Calculated properties

CuSnBi (F-43m)
functional: PET-OMat-S (machine-learned potential)
B0: 56 GPa

Sr2CaMoO6 (C2/m)
functional: HISS
B0: 131 GPa